Calculated properties

Calculations on hcp Ru asymmetric 64° GB (8 -9 1 12)/(3 2 -5 -18) with interstitial C (site at rank 2 of 106 in descending stability according to a machine-learned interatomic potential, solute atoms per area 0.8 nm⁻²) with GGA-PBEsol (remark: not checked against measurements) yield an energy change on moving the solute from its most stable site in bulk Ru to this site (negative if bound) of -1.57 eV.